* tetragonal ordered Hf0.5Ti0.5O2 (I-4m2), (100) surface, 5.9 Å film: HSE06 hybrid DFT CBM depth below vacuum 3.58 eV
* trigonal platinum disulphide (PtS2) (P-3m1), 2D sheet, 2 layers: DFT-LDA CBM depth below vacuum 5.02 eV
* hexagonal tripotassium phosphide (K3P) (P63/mmc), (0001) surface, 5.1 Å film: r2SCAN meta-GGA CBM depth below vacuum 1.56 eV
* rhombohedral sodium metaniobate (R3c), (11-20) surface, 11.0 Å film: DFT (PBEsol) CBM depth below vacuum 3.99 eV
* thortveitite (scandium pyrosilicate), (110) surface, 15.2 Å film: HSE06 hybrid DFT CBM depth below vacuum 2.25 eV
* 2H-stannic sulfide, 2D sheet, 1 layer: DFT-LDA CBM depth below vacuum 5.38 eV [expt.: SnS2 (P-3m1): electron affinity 4.16 eV (single crystal, 300 K, slight surface contamination, possible band bending, XPS and IPES)]
* trigonal ordered In0.5Ga0.5Sb (P3m1), (11-20) surface, 6.8 Å film: HSE06 hybrid DFT CBM depth below vacuum 4.19 eV
* vacancy-ordered double perovskite rubidium hexabromostannate(IV), (111) surface, 18.4 Å film: r2SCAN meta-GGA CBM depth below vacuum 4.80 eV
* ZrSiC2 (R3m), (11-20) surface, 8.2 Å film: PBE+rVV10L CBM depth below vacuum 3.01 eV
* PtSnS2Se2, 2D sheet: DFT (PBEsol) CBM depth below vacuum 4.71 eV
* BiSb3SeTe5, sheet: DFT-LDA CBM depth below vacuum 4.53 eV
* trigonal MoSSe (P-3m1), 2D sheet, 1 layer: DFT-LDA (remark: doubtful) CBM depth below vacuum 4.57 eV